DFT results

Crystal & Case & Method & Remark & Segregation energy at the most stable site, relative to the most stable site in bulk Mo (negative = bound) [eV] \\
\hline
Zn at the Σ = 5 (310)[001] symmetric tilt grain boundary in bcc Mo & solute concentration per unit boundary area: 1.27 nm⁻² & r2SCAN & this method missed its lab check & -0.36 \\